At the PBEsol level, the point defect Mn_Nb in A15 triniobium germanide (Pm-3n) (1 out of 24) shows a substitution energy E_sub of 0.22 eV.
According to BEEF-vdW, the point defect Cu_Zn in tetragonal La3SrZn2 (P4/mmm) (1 out of 8) (remark: doubtful: it includes the strain energy of another functional's geometry) has a substitution energy E_sub of 0.40 eV.
According to PBEsol, the point defect Ga_Al (next to 9 Al and 3 Mo) in rhombohedral Al5Mo (R-3c) (1 out of 40) has a substitution energy E_sub of 0.23 eV.
According to r²SCAN+D3(BJ)-ATM, the point defect Bi_Si in orthorhombic Ca3OSi (Imma) (1 out of 8) (remark: doubtful) has a substitution energy E_sub of -0.83 eV.